Computed values

[PBEsol] ordered Ga0.2Al0.8P0.8As0.2(010) (#8), 7.8 Å film: surface energy = 0.91 J m⁻²
[r²SCAN] Pt3Ni (Pmmm), (110) surface, 4.4 Å film: mean nearest-neighbour distance = 2.612 Å, geometric slab thickness excluding atomic radii = 2.328 Å, shortest nearest-neighbor distance = 2.583 Å
[PBEsol] La3Zn2Al (#123): density of electronic states g(E) within roughly 0.2 eV on either side of the Fermi level = 0.996 states/eV per atom, Hill shear modulus = 26.12 GPa, Young's modulus (Voigt–Reuss–Hill average) = 67.15 GPa, elastic constant C11 = 70.95 GPa, elastic constant C12 = 40.06 GPa, elastic constant C13 = 44.23 GPa
[LDA (VWN)] NbV2Ru6Zn3 (#71) (remark: doubtful: it includes the strain energy of another functional's geometry): alloy formation enthalpy from the Fm-3m parent compounds NbRu2Zn and VRu2Zn = 5.054 meV/atom
[r²SCAN] CrGeO4 (I41md), (110) surface, 4.4 Å film: surface energy = 1.27 J m⁻²
[PBEsol] CoNi5(11-20) (#187), 4.9 Å film: total magnetic moment per atom = 0.88 Bohr magnetons per atom
[PET-OMat-S (machine-learned potential)] ordered VSe0.75S0.25 (#6): B_0 = 81 GPa
[r²SCAN] CaPtZn3(110) (#63), 20.5 Å film: theoretical E_g = 0.00 eV
[r²SCAN] IrPd2Te6(10-10) (#162), 18.5 Å film: mean nearest-neighbour distance = 2.635 Å, geometric slab thickness excluding atomic radii = 15.67 Å, shortest nearest-neighbor distance = 2.596 Å
[r²SCAN] KIBr2 (#166), neutral Br monovacancy, 28-atom cell: largest atomic shift in the host crystal = 1.272 Å
[PBEsol] CoNi4Si10 (C2/m), neutral Ni vacancy (site 2 of 2), 45-atom cell, from the pure elements: E_f = 2.65 eV
[LDA] IrPd3 (I4/mmm), neutral Pd-on-Ir antisite, 32-atom cell: density of electronic states g(E) within roughly 0.4 eV on either side of the Fermi level = 1.417 states/eV per atom